Calculated properties

V12CuGe3 (space group Pmmm) by DFT (r2SCAN) -> slope of ln(magnetic moment) vs. ln(volume) 8.26, bulk modulus 165 GPa
MnPd6Pt (space group Fm-3m) by DFT (r2SCAN) -> slope of ln(magnetic moment) vs. ln(volume) 0.52, bulk modulus 186 GPa
AuCoGe2La (space group I-4m2) by DFT (r2SCAN) -> slope of ln(magnetic moment) vs. ln(volume) 0.55, bulk modulus 103 GPa
Y5InAl2 (space group I4/mcm) by DFT (r2SCAN) -> slope of ln(magnetic moment) vs. ln(volume) 0.83, bulk modulus 55.5 GPa
Fe2Ge4InY4 (space group C2/m) by DFT (r2SCAN) -> slope of ln(magnetic moment) vs. ln(volume) 0.61, bulk modulus 85.5 GPa
GdMnB4 (space group Pbam) by DFT (r2SCAN) -> slope of ln(magnetic moment) vs. ln(volume) 0.62, bulk modulus 188 GPa
Co7Si2Y3 (space group R-3m) by DFT (r2SCAN) -> slope of ln(magnetic moment) vs. ln(volume) 1.59, bulk modulus 129 GPa
C6Cs2FeN6Ni (space group Fm-3m) by DFT (r2SCAN) -> slope of ln(magnetic moment) vs. ln(volume) -0.24, bulk modulus 64.9 GPa
Co2Ni (space group Pnma) by DFT (r2SCAN) -> slope of ln(magnetic moment) vs. ln(volume) 0.52, bulk modulus 215 GPa
Pd7V (space group I4/mmm) by DFT (r2SCAN) -> slope of ln(magnetic moment) vs. ln(volume) 2.44, bulk modulus 182 GPa